Simulation summary

Calculations on W4Mo3 (Fmm2) (-2% uniaxial strain along [010]) with PET-MAD-S 1.6 (machine-learned potential) yield a volume of 16 Å^3/atom.
With Stillinger-Weber (force field), we obtain for Cd1 Hg4 Se6 Zn1 (Cm, #8) a volume of 27 Å^3/atom.